At the optB86b-vdW level, MnLiAgAsTe4 (I-4, no. 82) (remark: doubtful: it includes the strain energy of another functional's geometry) shows a heat of formation of -0.11 eV per atom. At the rVV10 level, the rubidium lanthanum thallium bromide RbLaTl2Br6 (R3, no. 146) (remark: doubtful: it relaxed to a cell whose proportions differ from the given one's by over 8%) shows a heat of formation of -1.72 eV per atom. At the SevenNet-0 (machine-learned potential) level, the copper silver bismuth oxide CuAgBiO4 (P-1, no. 2) shows a heat of formation of -0.69 eV per atom. According to r2SCAN, YGaN2 (P3121) has a heat of formation of -1.17 eV per atom. At the vdW-DF2 level, Hf5ScMn2Ru4 (I4/mmm) (remark: doubtful: it includes the strain energy of another functional's geometry) shows a heat of formation of -0.53 eV per atom. According to rev-vdW-DF2, the Pd-Ag-Zn compound Pd5Ag4Zn (P4/mmm, no. 123) (remark: doubtful: it includes the strain energy of another functional's geometry) has a heat of formation of -0.13 eV per atom. According to PET-MAD-S 1.6 (machine-learned potential), Ti5NbC2As2 (Amm2) has a heat of formation of -0.99 eV per atom. At the SevenNet-0 (machine-learned potential) level, the Gd-Ni-Pd-In compound GdNi2Pd2In (Imm2, no. 44) shows a heat of formation of -0.52 eV per atom. At the PBEsol level, VFr2OF5 (I4mm, no. 107) shows a heat of formation of -2.82 eV per atom. At the HSE06 level, the strontium platinum aluminum silicide SrPtAl2Si (I4mm, no. 107) (remark: doubtful: it includes the strain energy of another functional's geometry) shows a heat of formation of -0.84 eV per atom. At the r²SCAN+rVV10 level, the nickel iron selenide NiFe2Se4 (C2/m, no. 12) (remark: doubtful: it includes the strain energy of another functional's geometry) shows a heat of formation of -0.31 eV per atom. At the TM level, the radium lanthanum osmium oxide Ra2LaOsO6 (Fm-3m, no. 225) (remark: not the ground state; doubtful: it includes the strain energy of another functional's geometry) shows a heat of formation of -2.47 eV per atom. At the PET-MAD-S 1.6 (machine-learned potential) level, HgZn2S2Te (Imm2) shows a heat of formation of -0.62 eV per atom. According to r²SCAN+SOC, the V-Zn-Hg-Ga compound V2ZnHg3Ga2 (Fmmm, no. 69) has a heat of formation of 0.15 eV per atom. At the optB88-vdW level, the Mg-In-Sn compound MgIn6Sn2 (P-3m1, no. 164) (remark: doubtful: it includes the strain energy of another functional's geometry) shows a heat of formation of 0.03 eV per atom. At the PBEsol level, Au9Cu (P2/m) shows a heat of formation of 0.00 eV per atom.